CsLaS2O8 (P-3m1) by DFT (PBEsol) -> static dielectric constant 8
CaBiAsO₆ (P312) by r2SCAN meta-GGA -> static dielectric constant 11
Li₂PbSnCl₆ (R3) by DFT (PBEsol) -> static dielectric constant 18
Ba₂SbCl (R3̄m) by DFT (PBEsol) (remark: doubtful) -> static dielectric constant 19
Ba₂ZrTiO₆ (Fm3̄m), +1.5% uniaxial deformation along [111], cell otherwise fixed by r2SCAN meta-GGA -> static dielectric constant 285
KGaSe₂ (C2/c), under biaxial strain of +0.8% in the (001) plane by r2SCAN meta-GGA -> static dielectric constant 8
BaSrCa₂O₂Te₂ (P3m1), under biaxial strain of +3.6% in the (0001) plane by DFT (PBEsol) -> static dielectric constant 18
Ba₂Al₃GaSe₈ (Pm) by DFT (PBEsol) -> static dielectric constant 9
gallium arsenate (GaAsO₄) (C222₁) by DFT (PBEsol) -> static dielectric constant 6
SnSi₃GeO₉ (C2) by DFT (PBEsol) -> static dielectric constant 16
Ca₂PdO₄ (Cmmm) by DFT (PBEsol) -> static dielectric constant 11
wolframite-type magnesium molybdate, under biaxial strain of -2.4% in the (001) plane by DFT (PBEsol) -> static dielectric constant 16; vs expt.: unstrained MgMoO4 (C2/m): static permittivity = 7.07 (ceramic, microwave frequency)
LiYSSe (R3m) by DFT (PBEsol) -> static dielectric constant 18
strontium hexafluorozirconate (SrZrF₆) (Fm3̄m) by DFT (PBEsol) -> static dielectric constant 5
CaTl₂I₄ (C2/m), pressure: 2 GPa by DFT (PBEsol) -> static dielectric constant 14
Mg5SeTe4 (I-4m2), -1% biaxial strain in the (001) plane by r2SCAN meta-GGA -> static dielectric constant 7